PBEsol (partly with r²SCAN force constants) + T-matrix and Boltzmann transport run on rhombohedral ZnInGaO4 [R3m], Na incorporated on the In sublattice, ordered approximant, 1×10²⁶ neutral defects/m³ (remark: the same calculation in r2SCAN missed its lab check; the real, disordered material conducts heat much less well) finished: mode-averaged phonon scattering rate at 0.5 THz due solely to defect-induced mass disorder = 0.011 ns⁻¹, mode-averaged phonon scattering rate at 1 THz due solely to defect-induced mass disorder = 0.16 ns⁻¹, mode-averaged phonon scattering rate at 1.5 THz due solely to defect-induced mass disorder = 0.77 ns⁻¹, mode-averaged phonon scattering rate at 2 THz due solely to defect-induced mass disorder = 1.6 ns⁻¹, mode-averaged phonon scattering rate at 3 THz due solely to defect-induced mass disorder = 11 ns⁻¹, mode-averaged phonon scattering rate at 4 THz due solely to defect-induced mass disorder = 26 ns⁻¹
PBEsol (partly with r²SCAN force constants) + T-matrix and Boltzmann transport run on cubic AlP, Ta incorporated on the Al sublattice, 1×10²⁰ cm⁻³ of defects in the +2 charge state, neglecting phonon-carrier scattering (remark: the same calculation in r2SCAN missed its lab check on dopants that give free carriers; from a small supercell, whose images affect the defect strongly) finished: mode-averaged phonon scattering rate at 1 THz due solely to defect-induced mass disorder = 2.1 ns⁻¹, mode-averaged phonon scattering rate at 1.5 THz due solely to defect-induced mass disorder = 29 ns⁻¹, mode-averaged phonon scattering rate at 2 THz due solely to defect-induced mass disorder = 430 ns⁻¹, mode-averaged phonon scattering rate at 3 THz due solely to defect-induced mass disorder = 70 ns⁻¹, mode-averaged phonon scattering rate at 4 THz due solely to defect-induced mass disorder = 48 ns⁻¹, mode-averaged phonon scattering rate at 6 THz due solely to defect-induced mass disorder = 46 ns⁻¹
HSE06 (partly with r²SCAN force constants) + T-matrix and Boltzmann transport run on bixbyite In2O3 [Ia-3], Cd incorporated on the In sublattice, indium site of C2 point symmetry, charge q = -1, scattering from mobile carriers omitted, [defect] = 1 × 10²⁶ m⁻³ (remark: the same calculation in r2SCAN missed its lab check on dopants that give free carriers) finished: mode-averaged phonon scattering rate at 0.5 THz due solely to defect-induced mass disorder = 6.4e-06 ns⁻¹, mode-averaged phonon scattering rate at 1 THz due solely to defect-induced mass disorder = 0.00010 ns⁻¹, mode-averaged phonon scattering rate at 1.5 THz due solely to defect-induced mass disorder = 0.00057 ns⁻¹, mode-averaged phonon scattering rate at 2 THz due solely to defect-induced mass disorder = 0.0020 ns⁻¹, mode-averaged phonon scattering rate at 3 THz due solely to defect-induced mass disorder = 0.016 ns⁻¹, mode-averaged phonon scattering rate at 4 THz due solely to defect-induced mass disorder = 0.057 ns⁻¹